{"compound": "Sc3Al2B2", "space_group": "Cmmm", "method": "r²SCAN, with faces that a learned potential relaxed and DFT didn't", "formation energy of a 5 nm particle, from slabs that a learned potential relaxed and DFT didn't [eV per atom]": -0.402}
{"compound": "Sc3AsS", "space_group": "Pnma", "method": "r²SCAN, with faces that a learned potential relaxed and DFT didn't", "formation energy of a 5 nm particle, from slabs that a learned potential relaxed and DFT didn't [eV per atom]": -1.292}
{"compound": "potassium magnesium zinc fluoride (K2MgZnF6)", "space_group": "P4/mmm", "method": "r²SCAN, with faces that a learned potential relaxed and DFT didn't", "formation energy of a 5 nm particle, from slabs that a learned potential relaxed and DFT didn't [eV per atom]": -3.135}
{"compound": "scandium telluride (Sc9Te2)", "space_group": "Cmc2_1", "method": "r²SCAN+rVV10, with faces that a learned potential relaxed and DFT didn't", "formation energy of a 5 nm particle, from slabs that a learned potential relaxed and DFT didn't [eV per atom]": -0.281}
{"compound": "Gd3N2S", "space_group": "P-3m1", "system": "face: (0 0 1)", "method": "r²SCAN, with faces that a learned potential relaxed and DFT didn't", "formation energy of a 5 nm particle, from slabs that a learned potential relaxed and DFT didn't [eV per atom]": -1.770}
{"compound": "intermetallic ZrTiPd", "space_group": "Amm2", "method": "r²SCAN, with faces that a learned potential relaxed and DFT didn't", "formation energy of a 5 nm particle, from slabs that a learned potential relaxed and DFT didn't [eV per atom]": -0.129}
{"compound": "orthorhombic perovskite scandium chromite", "method": "r²SCAN, with faces that a learned potential relaxed and DFT didn't", "formation energy of a 5 nm particle, from slabs that a learned potential relaxed and DFT didn't [eV per atom]": -2.971}
{"compound": "Ce2BiTe", "space_group": "P4/mmm", "method": "r²SCAN+rVV10, with faces that a learned potential relaxed and DFT didn't", "formation energy of a 5 nm particle, from slabs that a learned potential relaxed and DFT didn't [eV per atom]": -1.238}
{"compound": "Cu2BeSiTe4", "space_group": "I-4", "method": "r²SCAN+rVV10, with faces that a learned potential relaxed and DFT didn't", "formation energy of a 5 nm particle, from slabs that a learned potential relaxed and DFT didn't [eV per atom]": -0.069}
{"compound": "lanthanum osmium oxide (La4Os6O19)", "space_group": "I23", "method": "r²SCAN, with faces that a learned potential relaxed and DFT didn't", "formation energy of a 5 nm particle, from slabs that a learned potential relaxed and DFT didn't [eV per atom]": -1.932}
{"compound": "zinc vanadium oxide (Zn4V2O9)", "space_group": "P2_1", "method": "r²SCAN, with faces that a learned potential relaxed and DFT didn't", "formation energy of a 5 nm particle, from slabs that a learned potential relaxed and DFT didn't [eV per atom]": -1.987}
{"compound": "europium gadolinium beryllium oxide (EuGd2BeO5)", "space_group": "P2_1/c", "method": "r²SCAN, with faces that a learned potential relaxed and DFT didn't", "formation energy of a 5 nm particle, from slabs that a learned potential relaxed and DFT didn't [eV per atom]": -3.291}
{"compound": "ordoñezite (zinc antimonate)", "method": "r²SCAN+rVV10, with faces that a learned potential relaxed and DFT didn't", "formation energy of a 5 nm particle, from slabs that a learned potential relaxed and DFT didn't [eV per atom]": -1.529}
{"compound": "barium neodymium indium oxide (BaNdInO4)", "space_group": "P2_1/c", "method": "r²SCAN, with faces that a learned potential relaxed and DFT didn't", "formation energy of a 5 nm particle, from slabs that a learned potential relaxed and DFT didn't [eV per atom]": -2.650}
{"compound": "strontium manganese titanium oxide (Sr3MnTi2O9)", "space_group": "P-3m1", "method": "r²SCAN, with faces that a learned potential relaxed and DFT didn't", "formation energy of a 5 nm particle, from slabs that a learned potential relaxed and DFT didn't [eV per atom]": -3.058}
{"compound": "Ruddlesden–Popper Sr4V3O10", "method": "r²SCAN, with faces that a learned potential relaxed and DFT didn't", "formation energy of a 5 nm particle, from slabs that a learned potential relaxed and DFT didn't [eV per atom]": -2.935}